compound; system; method; vibrational frequency of H in the fixed host (lowest of three modes) [cm⁻¹]; vibrational frequency of H in the fixed host (middle of three modes) [cm⁻¹]; vibrational frequency of H in the fixed host (highest of three modes) [cm⁻¹]
atomic H on the W(100) surface; 1.2 H atoms/nm², most stable site; rev-vdW-DF2; 455; 1112; 1270
interstitial H in the subsurface of Si-terminated Mo₃Si(110); hydrogen overlayer of 10.3 atoms/nm² (7 per cell), most loosely bound atom at its most stable interstitial site within a depth of 2.15 Å, others left adsorbed; rev-vdW-DF2; 1115; 1180; 1367
subsurface H interstitial in TiN(100); H adlayer at 9.8 at./nm² (7 at./cell), most weakly held atom buried at its energetically preferred site 2.15–4.3 Å down, rest of the layer still on the surface; rev-vdW-DF2; 1233; 1279; 1383
H adsorbed on Si/Ti-terminated TiSi(210); axes b < c < a, 1.0 H atoms/nm², most stable site; rev-vdW-DF2; 667; 924; 1190